1. m-HfO2, Al-vacancy pair (Al_Hf–V_O): HSE06 transition level ε(2+/+) measured from the VBM 0.53 eV, transition level ε(2+/+) measured down from the CBM 5.16 eV, transition level ε(+/0) measured from the VBM 4.28 eV, transition level ε(+/0) measured down from the CBM 1.41 eV, transition level ε(0/−) measured from the VBM 4.57 eV, transition level ε(0/−) measured down from the CBM 1.11 eV